Calculated properties

Q: What does r2SCAN with semicore states give for an In atom (bonded to 6 O at 2.12 to 2.35 Å) in In-Ga-Zn oxide (amorphous, 2:1:2 metal atomic ratio) (pristine, quenched model 2) (remark: such values missed their lab check, which had only other elements; a learned potential made the glass)?
A: The quadrupole coupling C_Q of ¹¹⁵In is 186 MHz.

Task: estimate the LAK on r2SCAN geometries result for a Ga atom (neighbours O at 1.82, 1.83, 1.91 and 2.21 Å; nearest metal Zn at 3.02 Å; 1.85 Å from the defect) at an O vacancy (charge +1; the missing O was bonded to 1 Ga and 2 Zn; nearest metals Zn at 1.8 Å, Ga at 1.8 Å, Ga at 2.8 Å, Zn at 2.9 Å and Zn at 3.4 Å) in In-Ga-Zn oxide (amorphous, 1:3:6 metal atomic ratio) (remark: a learned potential made the glass; it may ionize in a larger cell; this form is never the stable one in HSE06).
Answer: net s spin on the atom (in its PAW sphere) 0.042 electrons, net p spin on the atom (in its PAW sphere) 0.048 electrons and net d spin on the atom (in its PAW sphere) 0.007 electrons

Q: What does one-shot HSE06 on r2SCAN+rVV10 orbitals and geometries give for a free-standing (-101) film of 8 cation layers cut from monoclinic (P21/c) Hf0.5Zr0.5O2 (Hf and Zr in alternate planes, with 1 HF taken up on each face per 35 Å² cell) (remark: this method missed its lab check; sensitive to the arrangement of H; the k-mesh can miss a band edge)?
A: The ionisation energy (from the bulk band edge, mean of both faces) is 8.35 eV.

Q: What does rev-vdW-DF2 give for S on Mo's site in free-standing monolayer MoS2 (2H) under 2% biaxial tension?
A: The most stable charge with Fermi level in mid gap is 0.00 e.